DFT results

With DFT-r2SCAN, we obtain for an O atom (bonded to 1 In, 1 Ga and 1 Zn; 3.27 Å from the defect) at an O vacancy (charge 0; the missing O was bonded to 2 In and 1 Ga; nearest metals Ga at 1.7 Å, In at 2.0 Å, In at 2.5 Å, Zn at 2.9 Å and In at 3.0 Å) in melt-quenched amorphous InGaZnO<sub>4</sub> (quench rate 270 K/ps) (remark: such values missed their lab check; a learned potential made the glass) a ¹⁷O QCC (C_Q) of 6.51 MHz and a η (EFG) of 0.40.